Calculated properties

formula, space group, case, theory, strain normal to the (0001) plane [%]
MoWRu4Co2, P-6m2, -1% biaxial strain in the (0001) plane, DFT (PBE), 0.695
Mg2AuCu3, R-3m, -0.75% biaxial strain in the (0001) plane, DFT (PBE), 0.538
MoReS2Se2, P-6m2, +1% biaxial strain in the (0001) plane, r2SCAN+D3(BJ), -0.905
HfZrTi2S8, P3m1, +3% biaxial strain in the (0001) plane, PBE+D3(BJ), -1.249
CoNiCu2, P3m1, -2.4% biaxial strain in the (0001) plane, DFT (PBEsol), 1.528
ZrTiN2, R-3m, +1.5% biaxial strain in the (0001) plane, DFT (PBEsol), -1.209
SnPt2Se6, P-3m1, +2% biaxial strain in the (0001) plane, r2SCAN+D3(BJ), -3.390
W3NbS4Te4, P3m1, +1.2% biaxial strain in the (0001) plane, r2SCAN+D3(BJ), -0.443
TiMoTe4, P-3m1, -1% biaxial strain in the (0001) plane, rev-vdW-DF2, 0.961
NiAs-type MnSe, P63/mmc, +3% biaxial strain in the (0001) plane, DFT (PBE), -2.116
W3MoSe6Te2, P3m1, -0.75% biaxial strain in the (0001) plane, PBE+D3(BJ), 0.307
ScSbSeTe2, R3m, -2% biaxial strain in the (0001) plane, PBE+D3(BJ), 1.508
WNb2, P-3m1, +0.5% biaxial strain in the (0001) plane, DFT (PBE), -0.795
GeSi5C5Sn, P3m1, -0.5% biaxial strain in the (0001) plane, DFT (PBE), 0.197
CdHgSTe, P3m1, -1.5% biaxial strain in the (0001) plane, DFT (PBEsol), 1.232
klockmannite CuSe, -, -1.6% biaxial strain in the (0001) plane, DFT (PBEsol), 0.746